* orthorhombic LaY$_4$Te$_5$ in Immm: r2SCAN+rVV10 elastic constant (C11) 101 GPa, elastic constant (C12) 15.6 GPa, elastic constant (C13) 82.3 GPa, elastic constant (C22) 169 GPa, elastic constant (C23) 15.7 GPa, elastic constant (C33) 104 GPa